Formula, Symmetry, Case, Theory, Remark, Surface energy [J/m2]
HfTiO4, I41/amd, "(110) surface, 4.8 Å film", PBEsol, -, 1.0
half-Heusler LuPtBi, F-43m, "(110) surface, 4.6 Å film", LDA, -, 1.2
PtNiGeSi (010), P2_1/m, 7.2 Å film, PBE, -, 1.4
Na6SbBi (11-20), P-6m2, 10.9 Å film, PBE+D3, doubtful: it includes the strain energy of another functional's geometry, 0.5
MoSi2-type Au2Al (001), I4/mmm, 17.5 Å film, r2SCAN, doubtful: it includes the strain energy of another functional's geometry, 1.3
TiFe3Co2 (100), Cmmm, 4.0 Å film, AM05, doubtful: it includes the strain energy of another functional's geometry, 2.8
Pt3Hg (111), Pm-3m, 6.9 Å film, PBEsol, -, 1.3
MgZnO2 (100), Cmmm, 15.7 Å film, r2SCAN, -, 3.2